First-principles data

* L12 FePt3 [No. 221], biaxially strained by +1.6% in the (001) plane, cell otherwise fixed: hybrid DFT (HSE06) (remark: not the ground state) calculated band gap 0.0 eV
* Ni2RuW [No. 119]: hybrid DFT (HSE06) (remark: without LO-TO splitting) top optical phonon 253 cm-1
* ordered ScCuSTe0.5Se0.5 [No. 8]: DD-RSH-CAM calculated band gap 1.4 eV
* NbTeS4 [C2/m]: rVV10 volume 23 Å³/atom